## neodymium cobalt antimonide (Nd₂CoSb₄) (space group P-4m2), (101) face
r2SCAN+rVV10 results
surface energy: 1.0 J m⁻²